First-principles data

We ran DFT-r2SCAN on crystalline CrTa on an a-HfO₂ substrate, with 7 interfacial O atoms per nm² (remark: a learned potential made the glass) and found that its vacuum work function of the electrode cleaved from the insulator is 4.875 eV and its work per unit area to separate the interface without relaxation is 2.836 J m-2.
We ran r²SCAN+rVV10 on the MoC (101̄0)/RuSe₂ (100) interface (remark: this method failed a lab check: work of separation) and found that its work per unit area to separate the interface into two free surfaces is 1.69 J m-2.
When the interface between Cd and AlGaAs₂ (001) is calculated with DFT-r2SCAN, the interfacial energy is 0.56 J m-2.
When the ScAl₃ (111)/CaPdF₆ (011̄2) interface is calculated with r²SCAN+rVV10 (remark: this method failed a lab check: work of separation), the work per unit area to separate the interface into two free surfaces is 5.89 J m-2.
When the interface of AlₓGa₁₋ₓAs (x = 0.6875) with AlAs₁₋ₓPₓ (x = 0.5), pseudomorphic on GaAs(001) is calculated with HSE06 + spin-orbit coupling, the electron barrier from Al₀.₆₈₇₅Ga₀.₃₁₂₅As into AlAs₀.₅P₀.₅ is -0.396 eV, the hole barrier from Al₀.₆₈₇₅Ga₀.₃₁₂₅As into AlAs₀.₅P₀.₅ is 0.364 eV, the theoretical band gap Eg of Al₀.₆₈₇₅Ga₀.₃₁₂₅As is 1.954 eV and the theoretical band gap Eg of AlAs₀.₅P₀.₅ is 1.923 eV.
We ran r²SCAN+rVV10 with HSE06 band edges on Pnma Pt3Ge2(100) on C2/c SrSiO3(11-1) (remark: this method failed a lab check: a barrier's change between two metals on one substrate) and found that its barrier height ΦBn is 2.10 eV and its barrier height ΦBp is 4.36 eV.
We ran r²SCAN+rVV10 on the NaH (100)/TlBr (110) interface and found that its work per unit area to separate the interface into two free surfaces is 0.32 J m-2, its shortest interfacial contact distance is 2.62 angstrom and its interfacial dipole shift is -0.84 eV.
When a rhombohedral InSe (0001)/hexagonal BN (0001) stack is calculated with r²SCAN+rVV10 with HSE06 band edges, the hole barrier from InSe into BN is 1.23 eV and the electron barrier from BN into InSe is -3.17 eV.